Simulation summary

| crystal | space group | theory | remark | result |
|---|---|---|---|---|
| Ag(111) on a SrSnO₃(001) substrate | - | r2SCAN+rVV10 | - | spacing 1.87 Å |
| CuGa₃P₂Se₂ | P4̄m2 | r2SCAN | - | strain at the best match to InP(001) that keeps its symmetry 7.5 %; smallest cell that fits InP(001) within 2% 140 Å²; strain at the best simple match to InP(001) that keeps its symmetry 7.5 %; strain at the best simple match to InP(001) 7.5 % |
| junction between AlₓGa₁₋ₓN (x = 0.5625) and AlN, coherently strained to (0001)-oriented AlN | - | HSE06 with spin–orbit coupling | - | electron barrier from the first layer into the second 0.736 eV; calculated first layer's gap 4.54 eV; calculated second layer's gap 5.64 eV |
| film of cubic RuAl(110) on cubic InAs(110) | - | r2SCAN+rVV10 | - | shortest distance across 2.39 Å; interface dipole 0.484 eV |
| monoclinic Cu₆Sn₅(100) deposited on cubic SrZrO₃(110) | - | r2SCAN+rVV10 with HSE06 band edges | this method failed a lab check: a barrier's change between two metals on one substrate | electron barrier 1.39 eV; hole barrier 3.46 eV |
| film of tetragonal Ga₂AsP(112) [zincblende (110)] on tetragonal Si₃Ge(112) [diamond structure (110)] | - | r2SCAN+rVV10 with HSE06 band edges | - | valence offset (film less substrate) -0.293 eV; conduction offset (film less substrate) 0.642 eV |
| PdS2 on ZrSSe | - | r2SCAN+rVV10 with HSE06 band edges | - | electron barrier from the lower sheet into the upper 0.898 eV |
| film of trigonal TiS₂(0001) on orthorhombic CaNb₂O₄(010) | - | r2SCAN+rVV10 with HSE06 band edges | - | valence offset (film less substrate) -0.240 eV; conduction offset (film less substrate) -1.72 eV |
| film of tetragonal Bi₂OS₂(001) on cubic SrO(100) | - | r2SCAN+rVV10 | - | work of separation 0.415 J/m²; shortest distance across 3.29 Å; interface dipole 0.581 eV |
| film of trigonal BaMg₂As₂(0001) on tetragonal TmOI(001) | - | r2SCAN+rVV10 with HSE06 band edges | 4f levels left out | valence offset (film less substrate) 2.89 eV; conduction offset (film less substrate) 0.454 eV |
| Ga₃W on top of a-SiO₂ | - | r2SCAN | a learned potential made the glass | effective work function 4.30 eV; work function of the parted electrode 4.38 eV; unrelaxed work of separation 0.146 J/m² |
| film of hexagonal PrBr₃(101̄0) on rhombohedral TlSbTe₂(0001) | - | r2SCAN+rVV10 | - | work of separation 0.264 J/m²; shortest distance across 3.71 Å; interface dipole -0.0110 eV |
| junction between Al₀.₁₂₅Ga₀.₈₇₅As₀.₈₇₅Sb₀.₁₂₅ and GaAs₁₋ₓSbₓ (x = 0.3125), coherently strained to (001)-oriented GaAs | - | HSE06 with spin–orbit coupling | - | electron barrier from the first layer into the second -0.0184 eV; hole barrier from the first layer into the second -0.325 eV; calculated first layer's gap 1.25 eV; calculated second layer's gap 0.909 eV |
| 2D heterostructure MoSeS/WSTe | - | HSE06 with r2SCAN's spin-orbit shift | unreliable, as it has next to no gap | calculated lower sheet's gap 1.65 eV; calculated upper sheet's gap 1.94 eV |
| Pnma SrIn2O4(001) on R-3m AgScO2(01-12) | - | r2SCAN+rVV10 with HSE06 band edges | - | valence offset (film less substrate) -0.910 eV; conduction offset (film less substrate) -0.944 eV |
| 2D heterostructure GaS/MoTeSe | - | r2SCAN+rVV10 with HSE06 band edges | - | electron barrier from the lower sheet into the upper 0.642 eV |
| CoSn on top of a-HfO₂ | - | r2SCAN | a learned potential made the glass; this method failed a lab check: effective work function on HfO₂ | effective work function 4.40 eV |
| film of cubic BaZrO₃(100) on tetragonal GeO₂(100) | - | r2SCAN+rVV10 | - | work of separation 1.11 J/m²; shortest distance across 1.79 Å; interface dipole -1.91 eV |
| film of cubic RuAl(100) on orthorhombic OsP₂(010), lattice match 3 | - | r2SCAN+rVV10 | this method failed a lab check: work of separation | work of separation 4.48 J/m² |
| amorphous Al2Zn2O5 on GaN | - | r2SCAN with hybrid band edges | a learned potential made the glass; this method failed a lab check: barrier for electrons | electron barrier 0.974 eV |
| GeS on GaSe | - | r2SCAN+rVV10 | - | binding energy 15.3 meV/Å²; spacing 3.39 Å; interface dipole 0.0931 eV |
| film of cubic HoRh(100) on cubic CaO(100), lattice match 2 | - | r2SCAN+rVV10 | - | shortest distance across 2.25 Å; interface dipole 2.42 eV |
| Fm-3m Al(111) on Pnnm In4Se3(010) | - | r2SCAN+rVV10 with HSE06 band edges | this method failed a lab check: a barrier's change between two metals on one substrate | electron barrier 0.215 eV; hole barrier 0.408 eV |
| LaAu₄In₂ | I4/mmm | r2SCAN | - | volume 21.2 Å³ per atom |